First-principles data

PBEsol on HSE06 geometries run on h-BN (space group No. 194), B-on-N antisite defect, at the measured lattice, charge +1, spin 1/2, about C1 symmetry, nucleus: B with 2 N at 1.44 to 1.45 Å and 1 B at 1.69 Å, 1.69 Å from the atom with the most spin (remark: the state is in doubt) finished: isotropic ¹¹B hyperfine coupling constant = -6.30 MHz, ¹¹B anisotropic hyperfine constant b (A∥ = a + 2b) = 2.37 MHz, ¹¹B nuclear quadrupole coupling eQV_zz/h = 4.17 MHz, Voronoi spin population of the atom = 0.014 electrons